Simulation summary

formula	space group	system	method	result
monoclinic Ca₂ZnPN	P2₁/m, #11	-	r2SCAN meta-GGA	rms displacement of Ca along the a axis at 298 K 0.092 Å; root mean square displacement (RMSD) of Ca along the crystallographic b axis at 298 K 0.086 Å; Ca c-axis RMS displacement at 298 K 0.087 Å; rms displacement of Zn along the a axis at 298 K 0.078 Å; root mean square displacement (RMSD) of Zn along the crystallographic b axis at 298 K 0.088 Å; Zn c-axis RMS displacement at 298 K 0.102 Å
orthorhombic Ti₂GeSi₃	C222₁, #20	at 300 K	r2SCAN meta-GGA	median MFP of heat-carrying phonons 77 nm; κ-weighted median phonon speed 4.0 km s⁻¹; median lifetime of heat-carrying phonons 15 ps